{"compound": "Ca3GeS", "space_group": "Pnma, orthorhombic", "system": "nitrogen replacing sulfur (N_S), 25% N", "method": "PBEsol", "calculated widest gap near the Fermi level [eV]": 0.666, "calculated gap between filled and empty levels [eV]": 0.000}
{"compound": "AlBN2", "space_group": "R3m, rhombohedral", "system": "neutral nitrogen vacancy (V_N) (site 1 of 4), 32-atom cell", "method": "HSEsol", "calculated widest gap near the Fermi level [eV]": 2.190, "calculated gap between filled and empty levels [eV]": 0.259, "net spin moment of the cell [μB]": 0.997, "largest spin moment on one atom [μB]": 0.112}
{"compound": "Ge3Si", "space_group": "Cm, monoclinic", "method": "HSEsol", "calculated widest gap near the Fermi level [eV]": 0.828, "calculated gap between filled and empty levels [eV]": 0.828}
{"compound": "HfZr3O8", "space_group": "I-42m", "system": "Nb substituting for Zr (site 1 of 2), 1 in 6", "method": "HSEsol", "calculated widest gap near the Fermi level [eV]": 3.079, "calculated gap between filled and empty levels [eV]": 1.948, "net spin moment of the cell [μB]": 1, "largest spin moment on one atom [μB]": 0.851}